Simulation summary

crystal  symmetry  system  functional  remark  result
the aqueous cleavage of the Ti-O bond of Ti(OH)3-OTi(OH)3 (a cluster model of TiO2) by water  -  1 further explicit water, in pure water, hydrolysis  ωB97M-V/C-PCM//B3LYP-D4  this method missed its lab check; includes the metal's uptake of water; the metal may hold too few waters; forms with a further bridge, which can be much lower, were left out  relative Gibbs energy of the pre-reactive complex (25 °C, separated reactants as zero) 10.9 kJ/mol; Gibbs free energy of activation for Ti–O bond cleavage at 25 °C relative to the separated reactants 38.9 kJ/mol; product-complex free energy at 25 °C, referenced to the free reactants 36.0 kJ/mol
a Si vacancy near the interface of nitrided SiO2 on Si0.75Ge0.25(110) strained to Si  -  2.7 Å into the Si0.75Ge0.25 from interface 1, at a site bonded to 2 Ge + 2 Si  DFT (r2SCAN)  one site in one model; a nearby site is lower; a lower state of another sort isn't counted; the defect moves or rebonds away from this site; includes a wider rearrangement of the stack; its rebonding leaves an atom further out short of a bond; the same calculation in HSE06 missed its lab check  effective correlation energy U_eff at charge state -1 0.28 eV
clean (110)-oriented GaAs surface  -  reaction SiH4(g) → SiH3* + H* (dissociative adsorption; SiH3 goes to the As atom and H to the Ga atom) at two top atoms that face each other across a trough (bare Ga and bare As), 1.35 nm² simulation cell  RPBE//r2SCAN+rVV10  r2SCAN+rVV10 missed its lab check on barriers  barrier height referenced to the adsorbed state 0.85 eV; E$_{TS}$ relative to separated reactants 1.01 eV; ΔE‡_rev 0.63 eV; overall kinetic barrier (largest cumulative energy climb between any state and a later one) 1.01 eV
gaseous Pt(MeCp)Me2(NH2)  -  name: amidodimethyl(methylcyclopentadienyl)platinum  G0W0@ωB97X-D3(BJ)//ωB97X-D3(BJ)  not checked against measurements  ionization energy of occupied level 7, counted from the highest, degenerate levels grouped 12.1 eV; ionization energy of occupied level 8, counted from the highest, degenerate levels grouped 12.5 eV; ionization energy of occupied level 9, counted from the highest, degenerate levels grouped 12.9 eV; ionization energy of occupied level 10, counted from the highest, degenerate levels grouped 13.1 eV; ionization energy of occupied level 11, counted from the highest, degenerate levels grouped 13.7 eV; ionization energy of occupied level 12, counted from the highest, degenerate levels grouped 14.0 eV
Si diffusion along the W Σ13(510)[001] symmetric tilt GB (bcc)  -  -  DFT (r2SCAN)  this method missed its lab check  vacancy-mediated migration barrier of substitutional Si on W sites along [1$\bar{5}$0], as an Si–vacancy pair 4.81 eV; Si interstitial/interstitialcy migration energy, [001] direction 3.67 eV
first transition state in the aqueous cleavage of the Ge-Ge bond of GeH(GeH3)(OH)-GeH3 (a cluster model of germanium) by HF with H3O⁺  -  3 further explicit waters, etchant at 1 mol/L, its parts already together, associative path; at this point: Ge-F forms and H transfer  B3LYP-D4/C-PCM  -  Ge-Ge bond distance (bond to the leaving group) 2.441 angstrom; imag. freq. (abs. value) 144 1/cm; Ge-F distance (forming bond) 2.274 angstrom; angle between the forming bond and the leaving-group bond 89 deg
surface reaction SiH$_{2}$Cl$_{2}$* → SiH$_{2}$Cl* + Cl* over PtSi(011), Si-terminated, axes b < a < c, with a preadsorbed Pt density of 17.7 per nm²  -  periodic surface cell of 1.58 square nanometres  optB88-vdW//rev-vdW-DF2  the same calculation in rev-vdW-DF2 missed its lab check on clean surfaces' barriers; the path may rise further; only an estimate, as no saddle converged; further bonds break past the saddle  transition-state energy relative to the gas-phase reactant -0.62 eV
amorphous In-Zn oxide (In:Zn = 1:3)  -  Zn atom (neighbours O at 1.90, 1.98 and 1.98 Å; H at 1.67 Å; nearest metal Zn at 2.82 Å; 1.67 Å from the defect) at an O vacancy holding one H (charge +1; as H on metal; the missing O was bonded to 1 In and 3 Zn; nearest metals Zn at 1.8 Å, In at 2.1 Å, Zn at 2.5 Å, Zn at 2.6 Å and Zn at 2.9 Å)  LAK ΔSCF on r2SCAN geometries  not checked against measurements; a learned potential made the glass; without the cell's charged background, about 0.2 eV higher per unit of positive charge  Zn 2p core-level shift (CLS) from the mean Zn binding energy in the pristine film 0.07 eV
splitting of surface-bound Si$_{3}$H$_{8}$ into adsorbed SiH$_{3}$SiHSiH$_{3}$ and one hydrogen adatom on the silicon-terminated (10$\bar{1}$2) face of TaSi$_{2}$ precovered with 7.9 bromine atoms per square nanometer  -  periodic surface cell of 1.53 square nanometres  rev-vdW-DF2  this method missed its lab check on clean surfaces' barriers; the surface itself rearranges; an adsorbed state may be short-lived; the layer has a lower arrangement that the search missed; the layer rearranges into a higher form than its reference, and a lower one may exist; may include a further rebuilding of the surface; only an estimate, as no saddle converged  reverse barrier referenced to the products adsorbed separately 1.26 eV
low quartz (SiO$_{2}$)  -  defect pair of a N atom occupying an O lattice site and a Li interstitial defect, charge +1, spin 1/2, about C1 symmetry, nucleus: O with 2 Si at 1.60 to 1.62 Å, 2.67 Å from the atom with the most spin  hybrid DFT (HSE06)  -  ¹⁷O hyperfine coupling (A$_{xx}$ + A$_{yy}$ + A$_{zz}$)/3 -2.63 MHz; electron–nuclear dipolar coupling constant T for ¹⁷O (A∥ = A$_{iso}$ + 2T) -5.14 MHz; nuclear quadrupole coupling constant of ¹⁷O -5.33 MHz; asymmetry parameter η 0.20; N↑ − N↓ in the atom's Voronoi cell 0.026 electrons; s contribution to the site's PAW-sphere spin magnetisation 0.001 electrons
product complex of the gas-phase ligand exchange Ti(CH3)CpCl2 + Al(CH3)3 → Ti(CH3)2CpCl + Al(CH3)2Cl  -  2S+1 = 1  ωB97X-D3(BJ)  -  r(Ti–Cl) of the scissile bond 2.53 angstrom; MBO(Ti–Cl) for the bond broken during the reaction 0.57; r(Al–C) of the scissile bond 4.37 angstrom; MBO(Al–C) for the bond broken during the reaction 0.00; separation of the titanium and carbon atoms between which the reaction forms a bond 2.09 angstrom; Mayer bond order of the new Ti–C bond made by the reaction 1.17
Y$_{2}$O$_{3}$ in non-crystalline form  -  reaction Y-O + H2 → Y-H + H-O of one molecule with one Y-O bond, at the barrier top, for one 2.32 Å bond chosen for a low TS, joining the attacked Y (6 O neighbours) and the leaving O (3 Y neighbours, at 96° and 131° to the bond)  r2SCAN+rVV10  a learned potential made the glass; other bonds change too  imag. freq. (rest of host fixed) 344 1/cm; Y–O distance (attacked atom to leaving atom) 3.29 angstrom; separation between the Y under attack and the incoming molecule's attacking H 2.50 angstrom; distance d(H–H) between the molecule's attacking atom and the atom being transferred 0.91 angstrom; distance between the leaving-group oxygen and the transferring hydrogen 1.36 angstrom
luzonite-type Ga$_{0.75}$Al$_{0.25}$As  -  Ti atom occupying a Ga lattice site, atomically ordered alloy  hybrid DFT (HSE06)  -  minimum Ti–As interatomic distance in charge state +1 2.47 angstrom; displacement of Ti from the lattice site in charge state +1 0.02 angstrom; minimum Ti–As interatomic distance in charge state -1 2.55 angstrom; displacement of Ti from the lattice site in charge state -1 0.01 angstrom
Ga-Zn-O in the amorphous phase (Ga:Zn at. ratio 2:1)  -  O atom (bonded to 1 Ga and 3 Zn; 3.03 Å from the defect) at an O vacancy (charge 0; the missing O was bonded to 2 Ga and 2 Zn; nearest metals Zn at 1.6 Å, Zn at 1.6 Å, Ga at 1.9 Å, Ga at 2.5 Å and Ga at 3.5 Å)  DFT (r2SCAN)  such values missed their lab check; a learned potential made the glass  C_Q(¹⁷O) -1.48 MHz; electric field gradient asymmetry parameter 0.88
bare wurtzite ZnO(10-10)  -  ordered monolayer of the phosphonic acid C11H23O3P (R-PO(OH)2 → RPO3H* + H*, R = undec-10-enyl, H* on a surface anion)  r2SCAN+rVV10 on rev-vdW-DF2 geometries  not checked against measurements; a small difference, which magnifies errors; at one density or more, protons moved, so the layer isn't quite the equation's product  differential reaction energy per molecule from 2.39 to 2.98 molecules/nm² (negative = favorable) -4.2 eV
VSi$_{2}$  P6$_{2}$22  -  DFT (r2SCAN)  not checked against measurements  bulk Sharvin conductance per unit area in the [11$\bar{2}$$\bar{3}$] direction at 300 K 0.439 ×10¹⁵ S/m²
interfacial Sb in the Cu(111)/N-TiN(111) coincidence interface (N-terminated TiN)  -  solute on the most open Cu site, one per 0.66 nm², 4:3 cell match, 30° rotation, TiN strain -2.4% and -2.4%  DFT (r2SCAN)  not checked against measurements; an idealized interface, with no sites tried inside the TiN  energy change on moving the solute from a substitutional site in bulk Cu to the segregation site 0.16 eV
amorphous InGaZnO_x (In/Ga/Zn molar ratio 1/1/2)  -  Zn atom (bonded to 4 O at 1.90 to 2.04 Å), pristine, quenched model 8  HSE06 on r2SCAN geometries  such values missed their lab check; a learned potential made the glass  C_Q(⁶⁷Zn) -22.7 MHz
A-La$_{2}$O$_{3}$  -  defect pair of a Si atom occupying a La lattice site and an O vacancy defect, charge 0, spin 1/2, on the O site with 4 La at a mean 2.39 Å, about Cs symmetry, nucleus: La with 7 O at 2.36 to 2.77 Å, 3.99 Å from the atom with the most spin, mean of 2 alike  r2SCAN on HSE06 geometries  hardly checked against measurements for such a metal; this charge is never the stable one; the orbital term is left out, and may be large; the isotropic part lacks core polarization  A$_{iso}$(¹³⁹La) 6.70 MHz; lanthanum-139 axial hyperfine parameter b (with A∥ = a + 2b) 0.23 MHz
AlN(10-10), with one OH on each top Al and one H on each top N  -  band of the bend of NH bonded to three Al (the 3rd highest in wavenumber of 3 such; 2 modes per cell) at the reacting site after the step O-H* + MoO2Cl2 → O-MoO2Cl* + HCl, 0.9 nm² cell  rev-vdW-DF2  the product may have lower forms  intensity-weighted mean harmonic frequency 872 1/cm
rock-salt MgO  -  defect pair of a Sc atom occupying a Mg lattice site and a Ti atom occupying a Mg lattice site, charge 0, spin 3/2, about C2v symmetry, nucleus: O with 4 Mg at 2.01 to 2.14 Å, 1 Sc at 2.12 Å and 1 Ti at 2.17 Å, 2.17 Å from the atom with the most spin, mean of 2 alike  DD-PBE0 on HSE06 geometries  -  ¹⁷O hyperfine coupling (A$_{xx}$ + A$_{yy}$ + A$_{zz}$)/3 1.70 MHz; electron–nuclear dipolar coupling constant T for ¹⁷O (A∥ = A$_{iso}$ + 2T) 1.76 MHz; nuclear quadrupole coupling constant of ¹⁷O 0.60 MHz; N↑ − N↓ in the atom's Voronoi cell 0.087 electrons
4H-SiC  -  defect pair of a P atom occupying a C lattice site and a Ti atom occupying a Si lattice site, on the quasi-cubic site of C and the quasi-cubic site of Si, net spin 0 μB at charge +1 and 1 μB at charge 0  DD-r2SCAN + one-dimensional multiphonon theory with HSE06 coupling  from an extrapolated curve; depends on where the coupling is taken; such values missed their lab check badly, and real capture can be far faster  electron trapping cross-section at 300 K, direct multiphonon mechanism, trap charge +1 before capture 1.2e-15 cm²
β-Ga$_{2}$O$_{3}$  C2/m  Fe atom occupying a Ga lattice site, octahedral Ga site, charge state +1, 2 unpaired electrons, no free-carrier scattering, 1×10²⁰ cm⁻³, direction-averaged  PBEsol (partly with r2SCAN force constants) + T-matrix and Boltzmann transport  the same calculation in r2SCAN missed its lab check on dopants that give free carriers; the defect's scattering is probably a little low; leaves out scattering by the defect's spin or reorientation; the change in the bonds probably reaches beyond the atoms calculated; sensitive to a small gap between the defect's levels  κ$_{L}$ (300 K, defect IFC perturbation only) 16.1 W/m·K
breaking of the Si-Ge bond in a cluster model of SiGe, Si(GeH$_{3}$)(SiH$_{3}$)(OH)-GeH$_{3}$, on reaction with F⁻ in the aqueous phase  -  explicit solvation by 3 further H2O, 1 mol dm⁻³ etchant, by an associative mechanism  ωB97M-V/C-PCM//B3LYP-D4  this method missed its lab check  relative Gibbs energy of the pre-reactive complex (25 °C, separated reactants as zero) 23.2 kJ/mol; ΔG(INT1, adduct) at 25 °C relative to separated reactants 20.9 kJ/mol; ΔG of the second intermediate vs. separated reactants (bond broken, new group bound to the center, 25 °C) 22.1 kJ/mol; ΔG(separated reactants → H-transfer TS3) at 25 °C 32.6 kJ/mol; product-complex free energy at 25 °C, referenced to the free reactants -40.6 kJ/mol